DFT results

- Al₅GaP₅As (#25): HSE12s computed smallest direct gap 2.154 eV, hole mass (harmonic mean over directions) 0.324 m_e
- AlSb (F-43m): DFT (PBEsol) computed smallest direct gap 1.500 eV; vs observed: smallest direct gap 2.21 eV (298 K)
- RbY₂TlSe₄ (#187), +2% biaxial strain in the (11-20) plane, other dimensions held: r2SCANh computed smallest direct gap 3.625 eV
- C8H10INO (P-1): GW (G0W0@r2SCAN) computed smallest direct gap 4.940 eV
- KTl₃I₄ (#65): CAM-B3LYP computed smallest direct gap 5.233 eV
- rhombohedral LaAlO₃ (#167): DD-PBE0 computed smallest direct gap 5.920 eV; vs observed: band gap 5.6 eV (perovskite)
- Zr₅SnN₈ (#216): HSE06 hybrid DFT computed smallest direct gap 2.100 eV, hole mass (harmonic mean over directions) 0.662 m_e, shear modulus (Hill average) 102.6 GPa, Young's modulus (Hill average) 265.9 GPa, elastic constant C11 321.5 GPa, elastic constant C12 163.8 GPa
- Sc₂CuAgO₄ (#12), at 1.5 GPa: DFT (PBEsol) computed smallest direct gap 2.425 eV
- Pb₅SnS₅Te (#156): HSE06 hybrid DFT computed smallest direct gap 0.834 eV
- HfRuFeGe (F-43m): HSE06 hybrid DFT computed smallest direct gap 1.309 eV
- PbGeAs₂O₈ (#12), on the lattice of BaGeAs2O8: revTPSS computed smallest direct gap 3.304 eV
- CsHgCoH₆ (#149), at 3 GPa: DD-RSH-CAM computed smallest direct gap 4.380 eV
- Sr₂SI₂ (#166): HSE06+D3 computed smallest direct gap 4.475 eV, shear modulus (Hill average) 8.44 GPa, Young's modulus (Hill average) 21.29 GPa, elastic constant C11 42.55 GPa, elastic constant C12 10.73 GPa, elastic constant C13 6.36 GPa
- BiPSe3 (P21/m), on the lattice of BiAsSe3: GW (G0W0@r2SCAN) computed smallest direct gap 1.018 eV
- Cs2SrSnGeTe4 (Cm), on the lattice of Cs2SrSnGeSe4: DFT (PBEsol) computed smallest direct gap 0.999 eV
- alpha-HgS, +4.5% shear strain between [1-100] and [11-20]: PBEsol+D3(BJ) computed smallest direct gap 1.597 eV; vs observed: unstrained HgS (hexagonal, P3121): band gap 2.0 eV (300 K)